Simulation summary

formula	space group	theory	calculated energy gap [eV]
KPo$_4$Te$_3$	P4/mmm, tetragonal	r2SCAN+rVV10	0.00
AlMnSi	I4mm, tetragonal	DD-r2SCANH	1.31
Mg$_3$Te$_2$I$_2$	P-3m1, trigonal	r2SCAN+rVV10	2.22
Sr2Ru2O7	Cmc21	HSE	1.94
tetragonal CsAuCl3 perovskite	I4/mmm	HSE	0.98
zinc-blende titanium carbide	-	HSE	1.11
HgNa$_2$SiS$_4$	I-4, tetragonal	HSE	3.26
ditungsten trinitride	P6$_3$/mmc, hexagonal	r2SCAN+rVV10	0.00
BaLi$_4$Se$_3$	R-3m, rhombohedral	r2SCAN+rVV10	2.74
Ga$_2$Cd$_3$As$_2$Se$_2$S	Cm, monoclinic	DD-r2SCANH with spin-orbit coupling	1.39
Ga$_2$ZnSiN$_4$	Pmn2$_1$, orthorhombic	G0W0 with spin-orbit coupling	4.44
BeB$_2$S$_4$	I-4, tetragonal	HSE	3.29